DFT (LDA) gives Sc₄S₂TeSeCl₄ in Cm, No. 8 (remark: doubtful: it includes the strain energy of another functional's geometry) a heat of formation of -1.96 eV/atom. DFT-PBEsol predicts that Si₆H₁₂N₃OP in R3m, No. 160 (remark: doubtful: it includes the strain energy of another functional's geometry) has a heat of formation of -0.32 eV/atom.